- Co/Si-terminated B20 CoSi(100) with a flat, clean surface, cut with its top layer 0.87 Å above the next (Co/Si) layer, primitive surface cell: r²SCAN (remark: not checked against measurements; leaves out conduction by topological surface states) interband reflection fraction for electrons 0.38
- TiO2:La (rutile, 2 La_Ti + 1 V_O in 8 f.u.), lowest-energy ordering identified, epitaxial (110) film strained biaxially by 0%, P1, parent rutile axes with a ≤ b: r²SCAN+rVV10 (remark: not checked against measurements; the rutile cell is partly reconstructed; for one orientation of the dopants; undoped rutile TiO2 comes out much too soft; includes local shifts around the defects) mean Ti polar displacement along the a axis 0.028 Å, average polar shift of Ti in the b direction 0.021 Å, mean polar off-centring of titanium along the c axis 0.056 Å, polarization estimated from nominal ionic charges 8.8 μC/cm2
- AlN, substitutional Ge impurity at the Al site (Ge_Al), N↑ − N↓ equivalent to 1 μB at q = 0 and 0 μB at q = -1: r²SCAN (remark: one charge is never the lowest (negative U)) offset ΔQ of the potential energy curve minima for charge states 0 and -1 3.93 amu^½ Å, maximum displacement of any atom between the q = 0 and q = -1 geometries 0.73 Å
- gaseous P(tBu)Cl2, name: (tert-butyl)dichlorophosphine: binary-encounter-Bethe (BEB) theory on Hartree-Fock orbitals with an ωB97M-V threshold (remark: not checked against measurements) total electron impact ionisation cross-section at 70 eV 19.5 Å², total electron impact ionisation cross-section at 100 eV 18.8 Å², total electron impact ionisation cross-section at 200 eV 14.7 Å², total electron impact ionisation cross-section at 500 eV 8.50 Å², total electron impact ionisation cross-section at 1000 eV 5.11 Å²
- single Mo adatom at an In-substituted close-packed step of Mo(110), with every second edge atom replaced by In: RPBE (remark: the same calculation in r2SCAN+rVV10 missed its lab check on metal adatoms; the adatom is metastable, as it's lower once it enters or rearranges the surface; the added element's arrangement is assumed) ΔE_ads at the bottom of the step, from the free atom (negative for exothermic adsorption) -5.130 eV
- low-density amorphous InGaZnO4 (4.75 g/cm³), O atom (bonded to 1 Ga and 2 Zn at 1.78 to 1.97 Å), pristine structure from quench run 1: r²SCAN with semicore states (remark: such values missed their lab check; a learned potential made the glass) ¹⁷O QCC (C_Q) 5.51 MHz
- amorphous In-Ga-Zn-O (In:Ga:Zn = 3:1:1), O atom (bonded to 4 In; 2.99 Å from the defect) (the higher in coupling of 2 such) at interstitial H (charge -1; as H on metal; nearest metals In at 2.0 Å, In at 2.0 Å, In at 2.8 Å, In at 2.9 Å and In at 3.0 Å): LAK on r²SCAN geometries (remark: such values missed their lab check; a learned potential made the glass; usually not the lowest form at this charge; includes a lasting rearrangement of the glass) ¹⁷O QCC (C_Q) 2.49 MHz
- amorphous In-Ga-Zn oxide (In:Ga:Zn = 1:3:2), Zn atom (bonded to 5 O; 3.70 Å from the defect) at an O vacancy holding one H (charge +1; as H on metal; the missing O was bonded to 1 In and 2 Ga; nearest metals Ga at 1.9 Å, Ga at 1.9 Å, In at 2.7 Å, Zn at 3.4 Å and In at 3.5 Å): r²SCAN (remark: not checked against measurements; a learned potential made the glass; without the cell's charged background, about 0.2 eV higher per unit of positive charge; with the core hole its sign may differ) Zn 1s XPS binding energy shift (initial-state approximation) referenced to the mean of all Zn sites in the defect-free film 0.24 eV, initial-state zinc 1s core-electron binding energy minus that of the same atom without the defect 0.10 eV